First-principles data

| formula | system | functional | remark | work function shift relative to the uncoated surface [eV] |
|---|---|---|---|---|
| pristine Cu(111) | ordered monolayer of the alkyne C10H18 (R-C≡CH → RCC* + ½ H2, R = octyl), 5.21 molecules per square nanometre, with 2 in the computational cell | BEEF-vdW on rev-vdW-DF2 geometries | this kind of calculation missed its lab check; such changes were mostly too negative | -1.81 |